Simulation summary

orthorhombic SnCaSr [Pnma] by HSE -> calculated band-gap energy 0.66 eV
tetragonal Co2CaGe2 [I4/mmm] by GGA-PBE -> calculated band-gap energy 0.00 eV
Ge2TeI2 [R-3m] by HSE06+D3 -> calculated band-gap energy 1.52 eV
cubic Zr3Lu [Pm-3m] by r²SCAN -> calculated band-gap energy 0.00 eV
monoclinic Nb3LiK4O10 [Cm] by HSE -> calculated band-gap energy 4.41 eV
Li2CaSnSe4 [I-42m] by r²SCAN -> calculated band-gap energy 2.09 eV
CsAuS [Cmcm] by HSE -> calculated band-gap energy 2.75 eV
tetragonal CoThBN [P4/nmm] by r²SCAN -> calculated band-gap energy 0.00 eV